DFT results

According to DD-PBE0, trigonal ordered AlSe0.5S0.5 (#156) has a theoretical bandgap of 2.52 eV.